First-principles data

Calculations on the reaction NH3(g) + CH3* → NH2* + CH4(g) (exchange with a surface group; the molecule's H atom bonds to the surface group's C atom, and the rest of the molecule stays on the surface) at a surface Ga atom on otherwise clean GaN(10-10), strained by +1.5% in its plane (a neighbouring N bears H, 1.35 nm² cell) with r²SCAN+rVV10 yield a Bader charge of the reacting Ga atom at the transition state of 1.66 e, a Bader charge of the reacting C atom at the transition state of -0.45 e, a Bader charge of the reacting N atom at the transition state of -1.26 e and a Bader charge of the reacting H atom at the transition state of 0.34 e.